* β-silicon nitride [P6_3/m, no. 176], P_N, 6h N site, q = -2, P off-site, no free-carrier scattering, 1×10²⁰ cm⁻³, 300 K, RTA: PBEsol (partly with r2SCAN force constants) + T-matrix and Boltzmann transport (remark: the same calculation in r2SCAN missed its lab check on dopants that give free carriers; the defect's scattering is probably a little low; this method makes the pure crystal's conductivity far too high) phonon frequency (below which 50% of the heat is carried) 2.6 THz, phonon mean free path (below which 50% of the heat is carried) 340 nm
* aluminum antimonide, W_Al, within the relaxation time approximation at 300 K, 1 × 10^20 defects per cm^3, each with charge +1 and 2 unpaired electrons, no scattering by free carriers: r2SCAN + T-matrix and Boltzmann transport (remark: this method missed its lab check on dopants that give free carriers; the defect's scattering is probably a little low; leaves out scattering by the defect's spin or reorientation) phonon frequency (below which 50% of the heat is carried) 1.3 THz, phonon mean free path (below which 50% of the heat is carried) 150 nm